We ran hybrid DFT (HSE06) on FePt2Ga in P4/mmm and found that its magnetic moment is 0.94 μB per atom. When Mn6FeInO2 in Fm-3m (-1.2% biaxial strain in the (001) plane) is calculated with DFT (PBEsol), the magnetic moment is 1.99 μB per atom. When Co6Al in R-3 is calculated with DFT (r2SCAN), the magnetic moment is 1.57 μB per atom. We ran r2SCAN+D3(BJ)+SOC on MgVI4 in P2/m and found that its magnetic moment is 0.50 μB per atom.